Simulation summary

gaseous HfCl3(OSiMe3) (name: trichloro(trimethylsiloxo)hafnium) was studied in ωB97X-D3(BJ), where its Hf–Cl interatomic distance (central atom to ligand) equals 2.339 Å, its Hf–O distance equals 1.882 Å, its smallest Cl–Hf–Cl valence angle equals 110 °, its largest ∠Cl–Hf–Cl equals 111 ° and its Cl-Hf-O bond angle equals 108 °.